Calculated properties

Within HSE06 hybrid DFT, interstitial oxygen near the interface between amorphous Al₂O₃ and the underlying amorphous In₃GaZn₂O₈ (6.2 Å deep in amorphous In₃GaZn₂O₈ measured from interface 2, +2 state with 1 In and 2 O neighbours, -2 state with 2 In and 1 Zn neighbours) (remark: one site in one model; a metastable level; the glass itself may hold the carrier; the defect moves or rebonds away from this site; not converged with the cell's size; its depth differs with its charge; this method missed its lab check) is found to have a transition level above valence band of amorphous In3GaZn2O8 (-1/-2) of 1.39 eV, a transition level below conduction band of amorphous In3GaZn2O8 (-1/-2) of 0.87 eV, a transition level above valence band of amorphous Al2O3 (-1/-2) of 1.86 eV and a transition level below conduction band of amorphous Al2O3 (-1/-2) of 3.58 eV.